monoclinic Ba8Pd2In3 (C2/m, monoclinic) by DFT (r2SCAN) → cell volume per atom 41.3 Å³ per atom
orthorhombic V3Mo3B4 (Amm2, orthorhombic) by DFT (r2SCAN) → B–B nearest-neighbor distance 1.82 Å, shortest V–B bond length 2.29 Å, shortest Mo–B bond length 2.33 Å
ZrPdCuAl (F-43m) by DFT (r2SCAN) → mean atoms-in-molecules (AIM) charge on Zr 1.60 e, mean atoms-in-molecules (AIM) charge on Pd -1.78 e, mean atoms-in-molecules (AIM) charge on Cu -0.82 e, mean atoms-in-molecules (AIM) charge on Al 1.00 e
Sb3AsS6 (Cmc21) by r2SCAN+rVV10 → mean atoms-in-molecules (AIM) charge on Sb 1.28 e, mean atoms-in-molecules (AIM) charge on As 0.91 e, mean atoms-in-molecules (AIM) charge on S -0.79 e
triclinic C14H26N4 (P-1, triclinic) by r2SCAN+rVV10 shifted to the HSE06 gap → calculated optical absorption onset relative to Eg 0.12 eV, direct absorption edge (α = 10 μm⁻¹) 3.50 eV, absorption coefficient at 589 nm from direct transitions 0.00 per μm, ideal solar cell efficiency for a 0.5 μm thick absorber with direct absorption only 1.2 %
tetragonal BaEuCu2Te2F2 (P4mm, tetragonal), 151Eu Mössbauer spectrum by DFT (r2SCAN) → δ(Eu) relative to EuF3 -14.3 mm/s, eQV_zz(Eu) 9.37 mm/s, Vzz(Eu) 7.46 ×10²¹ V/m², Eu-site field-gradient asymmetry parameter 0.00
C13H14N2O3S (P-1) by r2SCAN+rVV10 → hydrostatic pressure coefficient of the energy gap -144 meV/GPa, calculated dE_g/d ln V 1.88 eV, calculated direct band gap deformation potential ∂Eg,dir/∂ln V 1.74 eV, bulk modulus (K) 13.0 GPa
tetragonal Y2MgGa9 (P4/mmm, tetragonal) by DFT (r2SCAN) → Ga–Ga nearest-neighbor distance 2.87 Å, shortest Mg–Ga bond length 2.87 Å, shortest Y–Ga bond length 2.99 Å
Ba2Be2PuO6 (R-3m) by DFT (r2SCAN) → valence band effective density of states Nv at room temperature 1.1e+21 cm^-3, splitting between the top valence band and the next same-spin band 0.08 eV, absolute energy difference between the majority- and minority-spin VBMs 1.52 eV
orthorhombic Al2TeO6 (Pnnm, orthorhombic) by DFT (r2SCAN) → heat of formation -2.29 eV per atom
orthorhombic SrRh2Ga2 (Fddd, orthorhombic) by DFT (r2SCAN) → mean atoms-in-molecules (AIM) charge on Sr 1.44 e, mean atoms-in-molecules (AIM) charge on Rh -0.93 e, mean atoms-in-molecules (AIM) charge on Ga 0.21 e
trigonal KMgCrF6 (P-31c, trigonal) by r2SCAN+U → depth of the opposite-spin VBM below the overall VBM 2.40 eV, absolute difference between majority- and minority-spin CBM energies 0.86 eV
tetragonal V2Ru5SiB2 (P4/mbm, tetragonal) by DFT (r2SCAN) → vanadium 3d occupation number per atom 3.7, centroid of the occupied V 3d PDOS (EF = 0) -2.10 eV, ruthenium 4d occupation number per atom 7.3, centroid of the occupied Ru 4d PDOS (EF = 0) -3.20 eV, silicon 3p occupation number per atom 2.7, centroid of the occupied Si 3p PDOS (EF = 0) -4.55 eV
trigonal NaTlTiF6 (P312, trigonal) by DFT (r2SCAN) → cell volume per atom 17.6 Å³ per atom
triclinic C15H19ClN2Pd (P-1, triclinic) by r2SCAN+rVV10 → mean atoms-in-molecules (AIM) charge on N -1.19 e, mean atoms-in-molecules (AIM) charge on H 0.07 e, mean atoms-in-molecules (AIM) charge on Pd 0.56 e, mean atoms-in-molecules (AIM) charge on C 0.08 e, mean atoms-in-molecules (AIM) charge on Cl -0.61 e
tetragonal Nb2W3 (I4/mmm, tetragonal) by DFT (r2SCAN) → single-crystal elastic constant C11 438 GPa, single-crystal elastic constant C12 168 GPa, single-crystal elastic constant C13 169 GPa, single-crystal elastic constant C33 425 GPa, single-crystal elastic constant C44 81.6 GPa, single-crystal elastic constant C66 82.2 GPa